Calculated properties

TPSS run on CNVZr (space group R3m, #160) finished: near-Fermi-level density of states (DOS, window half-width ≈ 0.2 eV) = 0.453 states/eV per atom, Fermi-surface average of vF = 3.979 10⁵ m/s
CHGNet 0.3.0+D3(BJ) (machine-learned potential) run on Mg3O8Zn5 (space group Imm2, #44), (010) biaxial strain, ε = +0.75% finished: volume = 12.6 Å3/atom
r²SCAN run on MoO12W3 (space group I4mm, #107), under 2 GPa (remark: doubtful) finished: average electron effective mass = 0.27 m_0
HSE06@PBE run on GeMg2O4Sn (space group Cm, #8) finished: computed energy band gap = 1.92 eV
vdW-DF-cx run on Cd4S6Si (space group Cc, #9) finished: computed energy band gap = 1.49 eV [expt.: band gap 2.75 eV (monoclinic)]
GGA-PBEsol run on IrNiPt2Si4 (space group Pm, #6), under biaxial strain of -4.5% in the (001) plane, other dimensions fixed finished: near-Fermi-level density of states (DOS, window half-width ≈ 0.2 eV) = 0.226 states/eV per atom, strain energy = 95.63 meV/atom, mean in-plane normal stress in the tension-positive convention = -27.22 GPa
DFT-LDA run on 2H-MoTe2, uniaxial strain ∥ [1-100]: +3.6% finished: hole conductivity effective mass (directional harmonic mean) = 1.275 m_0, strain energy = 11.41 meV/atom, σ_uniaxial (tensile > 0) = 4.173 GPa
GGA-PBEsol run on B2GaN4Sc (space group P-42m, #111), uniaxial strain ∥ [110]: -0.8% finished: computed Eg (direct) = 2.453 eV